Calculations on Co1 Hf1 Si1(1 0 0) in I4/mmm, No. 139 (7.4 Å slab) with r2SCAN yield an average nearest-neighbor distance of 2.406 Å, a slab thickness between the outermost nuclei of 5.949 Å and a closest atom–atom distance of 2.291 Å.
With HSE06, we obtain for manganese mononitride in I4/m, No. 87 a near-Fermi-level density of states (DOS, window half-width ≈ 0.2 eV) of 0.169 states/eV per atom.
Calculations on Ge1 Se8 V4 in F-43m, No. 216 with r2SCAN yield a near-Fermi-level density of states (DOS, window half-width ≈ 0.4 eV) of 0.442 states/eV per atom, a degree of spin polarisation around EF of 84.49 % and a highest spin magnetic moment among all atomic sites of 1.888 Bohr magnetons.
Calculations on a neutral missing indium atom (VIn) in Cl6 In2 Mn1 Pb1 in R-3, No. 148 (calculated in a cell of 30 atoms) with PBEsol+DMFT yield a largest long-lived d-shell local moment in the paramagnetic state of 4.838 Bohr magnetons and a maximum equal-time d-shell moment of 4.854 Bohr magnetons.
Calculations on a substitutional selenium impurity at the carbon site (SeC) (5-fold site) in rhombohedral aluminum carbide in R-3m, No. 166 (1/27 substitution) with OFR2 (remark: doubtful: it includes the strain energy of another functional's geometry) yield a substitution energy of 2.87 eV.
Calculations on neutral aluminum on the cobalt site (AlCo) in Al3 Co1 in P63/mmc, No. 194 (Al-rich limit, 32-atom supercell) with AM05 (remark: doubtful: it includes the strain energy of another functional's geometry) yield a ΔEf of 2.37 eV.
Calculations on a neutral missing strontium atom (VSr) in F2 Mn1 Sr2 Te2 in P-4m2, No. 115 (28 atoms per supercell, pure elements as reference) with HSE06 (remark: doubtful: it includes the strain energy of another functional's geometry) yield a ΔEf of 6.17 eV.
With HISS, we obtain for Ba1 Ge2 Mn2(1 0 1) in I4/mmm, No. 139 (11.5 Å slab) (remark: doubtful: it includes the strain energy of another functional's geometry) a surface formation energy of 0.88 J m-2.
Calculations on a substitutional antimony impurity at the tungsten site (SbW) in C1 N3 Nb1 W3 in P-6m2, No. 187 (1/9 substitution) with r2SCAN+rVV10 yield a substitution energy of 4.65 eV.
With r2SCAN, we obtain for a substitutional bismuth impurity at the germanium site (BiGe) in tantalum digermanide in P3212, No. 153 (1/18 substitution) an a of 5.022 Å, a unit cell dimension c of 6.792 Å, an average bond length at the dopant site (10 nearest neighbors) of 2.904 Å and a relative change in volume per atom of 2.786 %.
With r2SCAN, we obtain for Ba2 Cu1 Ni1 in R3m, No. 160 a near-Fermi-level density of states (DOS, window half-width ≈ 0.2 eV) of 0.976 states/eV per atom and a ⟨vF⟩ of 2.858 10⁵ m/s.
With r2SCAN+SOC, we obtain for a substitutional indium impurity at the gallium site (InGa) in Ga1 Hf1 Pt1 in P-62c, No. 190 (1/12 substitution) a near-Fermi-level density of states (DOS, window half-width ≈ 0.4 eV) of 0.279 states/eV per atom.